When the (100) surface of Ag2In3 [C2/m] (9.0 Å film) is calculated with HISS, the work function φ is 4.31 eV.
When the (100) surface of Ni2CuAl [I-4m2] (3.6 Å film) is calculated with optB88-vdW (remark: doubtful), the work function φ is 4.47 eV.
When a (1 1 0) slab of YZn4Ga2 [No. 65] (3.9 Å film) is calculated with MGGAC (remark: doubtful), the work function φ is 4.34 eV.
When a sheet of AsP [P3m1] (4 layers) is calculated with rVV10 (remark: doubtful), the work function φ is 5.22 eV.